First-principles data

1. rutile TiO2 in P42/mnm, interstitial Cr: DD-RSH-CAM (remark: a lower state may be missing; this method missed its lab check on levels) zero-phonon energy for electron capture at a centre of charge +4 3.02 eV, Franck-Condon shift dFC for capture of an electron by a center of charge +4 0.98 eV, average phonon energy ⟨ħω⟩ for electron trapping at a defect of charge +4 89 meV, HR factor S, lower limit (e⁻ capture, charge state +4) 11.0, classical nonradiative multiphonon (NMP) barrier for electron capture in charge state +4 1.07 eV, PL band maximum ħω_max for radiative capture of a CBM electron in charge state +4 2.04 eV
2. h-BN in P63/mmc, Ca on B's site: DD-RSH-CAM (remark: this method missed its lab check on levels) zero-phonon energy for electron capture at a centre of charge 0 3.73 eV, Franck-Condon shift dFC for capture of an electron by a center of charge 0 0.80 eV, average phonon energy ⟨ħω⟩ for electron trapping at a defect of charge 0 128 meV, classical nonradiative multiphonon (NMP) barrier for electron capture in charge state 0 2.69 eV, PL band maximum ħω_max for radiative capture of a CBM electron in charge state 0 2.93 eV, emission linewidth at 300 K for electron capture by the 0 charge state 0.76 eV
3. wurtzite BeO in P63mc, Y on Be's site: HSE06 (remark: the carriers may be the host's own; this method missed its lab check on levels) zero-phonon transition energy for hole capture by the q = 0 defect 7.66 eV, reorganisation energy λ for hole capture by a centre of charge 0 1.05 eV, avg. phonon energy (h⁺ capture at q = 0) 105 meV, lower-bound estimate of the Huang–Rhys parameter S for hole trapping in charge state 0 10.0, classical barrier height Eb for nonradiative h⁺ capture at q = 0 10.39 eV, emission peak energy for radiative hole capture in charge state 0 6.61 eV
4. C-type yttrium oxide, Pd at the Y position (Pd_Y), on the 8a site with 6 O neighbours at a mean 2.28 Å: DD-RSH-CAM (remark: a charge may not be stable) zero-phonon energy for electron capture at a centre of charge 0 4.14 eV, Franck-Condon shift dFC for capture of an electron by a center of charge 0 1.73 eV, average phonon energy ⟨ħω⟩ for electron trapping at a defect of charge 0 64 meV, HR factor S, lower limit (e⁻ capture, charge state 0) 27.0, classical nonradiative multiphonon (NMP) barrier for electron capture in charge state 0 0.85 eV, PL band maximum ħω_max for radiative capture of a CBM electron in charge state 0 2.42 eV
5. baddeleyite-type hafnium oxide, Sr at the Hf position (Sr_Hf): r2SCAN with HSE06 band edges + a polaron self-interaction correction zero-phonon energy for electron capture at a centre of charge -1 4.30 eV, Franck-Condon shift dFC for capture of an electron by a center of charge -1 1.33 eV, average phonon energy ⟨ħω⟩ for electron trapping at a defect of charge -1 64 meV, HR factor S, lower limit (e⁻ capture, charge state -1) 20.6, classical nonradiative multiphonon (NMP) barrier for electron capture in charge state -1 1.66 eV, emission linewidth at 300 K for electron capture by the -1 charge state 0.75 eV
6. cubic diamond (carbon), substitutional Gd impurity (Gd_C): r2SCAN with HSE06 band edges (remark: not converged with the cell's size; this method missed its lab check on levels) zero-phonon energy for electron capture at a centre of charge 0 2.82 eV, Franck-Condon shift dFC for capture of an electron by a center of charge 0 0.35 eV, average phonon energy ⟨ħω⟩ for electron trapping at a defect of charge 0 67 meV, classical nonradiative multiphonon (NMP) barrier for electron capture in charge state 0 4.43 eV, emission linewidth at 300 K for electron capture by the 0 charge state 0.39 eV
7. monoclinic zirconia, Au at the Zr position (Au_Zr): r2SCAN with HSE06 band edges (remark: a charge may not be stable) zero-phonon transition energy for hole capture by the q = -2 defect 3.31 eV, reorganisation energy λ for hole capture by a centre of charge -2 1.05 eV, avg. phonon energy (h⁺ capture at q = -2) 64 meV, lower-bound estimate of the Huang–Rhys parameter S for hole trapping in charge state -2 16.5, classical barrier height Eb for nonradiative h⁺ capture at q = -2 1.22 eV, emission bandwidth at 300 K for hole capture by a center of charge -2 0.66 eV
8. rhombohedral aluminum fluoride, Ti interstitial defect (Ti_i): HSE06 (remark: a lower state may be missing; this method missed its lab check on levels) zero-phonon energy for electron capture at a centre of charge +3 6.94 eV, Franck-Condon shift dFC for capture of an electron by a center of charge +3 1.67 eV, average phonon energy ⟨ħω⟩ for electron trapping at a defect of charge +3 69 meV, HR factor S, lower limit (e⁻ capture, charge state +3) 24.3, classical nonradiative multiphonon (NMP) barrier for electron capture in charge state +3 4.17 eV, PL band maximum ħω_max for radiative capture of a CBM electron in charge state +3 5.27 eV
9. FeSi-type RuSi in P213, interstitial Cu: DD-RSH-CAM (remark: an unsure finite-size correction; a lower state may be missing; this method missed its lab check on levels) zero-phonon transition energy for hole capture by the q = 0 defect 0.25 eV, reorganisation energy λ for hole capture by a centre of charge 0 0.06 eV, emission peak energy for radiative hole capture in charge state 0 0.19 eV, emission bandwidth at 300 K for hole capture by a center of charge 0 0.14 eV
10. tetragonal lead titanate in P4mm, no. 99, As interstitial defect (As_i): r2SCAN with HSE06 band edges (remark: a lower state may be missing) zero-phonon transition energy for hole capture by the q = -1 defect 1.86 eV, reorganisation energy λ for hole capture by a centre of charge -1 0.65 eV, avg. phonon energy (h⁺ capture at q = -1) 44 meV, lower-bound estimate of the Huang–Rhys parameter S for hole trapping in charge state -1 14.9, classical barrier height Eb for nonradiative h⁺ capture at q = -1 0.56 eV, emission bandwidth at 300 K for hole capture by a center of charge -1 0.48 eV
11. molybdenite (molybdenum disulfide) in P63/mmc, no. 194, Zn at the Mo position (Zn_Mo): r2SCAN+rVV10 with HSE06 band edges zero-phonon transition energy for hole capture by the q = -2 defect 1.05 eV, reorganisation energy λ for hole capture by a centre of charge -2 0.03 eV, emission bandwidth at 300 K for hole capture by a center of charge -2 0.09 eV
12. alpha-Al2O3 in R-3c, Hf on Al's site: r2SCAN with HSE06 band edges (remark: this method missed its lab check on levels) zero-phonon transition energy for hole capture by the q = 0 defect 6.87 eV, reorganisation energy λ for hole capture by a centre of charge 0 1.16 eV, avg. phonon energy (h⁺ capture at q = 0) 89 meV, lower-bound estimate of the Huang–Rhys parameter S for hole trapping in charge state 0 13.1, classical barrier height Eb for nonradiative h⁺ capture at q = 0 6.99 eV, emission bandwidth at 300 K for hole capture by a center of charge 0 0.78 eV